Calculated properties

crystal; system; functional; remark; ¹⁷O QCC (C_Q) [MHz]
non-crystalline InGaZnO₄ formed by cooling at 3 kelvin per picosecond; "O atom (bonded to 2 Ga and 2 Zn; to 1 In, 1 Ga and 1 Zn without the defect; 3.91 Å from the defect) at interstitial H (charge -1; as a hydroxyl; nearest metals Ga at 2.4 Å, Ga at 2.4 Å, In at 2.6 Å, In at 2.7 Å and In at 2.9 Å)"; LAK on r²SCAN geometries; "such values missed their lab check; a learned potential made the glass; metals trap two of the electrons, and in HSE06 such forms are almost never as stable as charge +1"; -1.70